DFT results

B3LYP predicts that Pb7CuZr8O24 (P1, #1) (remark: the magnetic order is undecided) has a net spin moment of 0.03 Bohr magnetons per atom.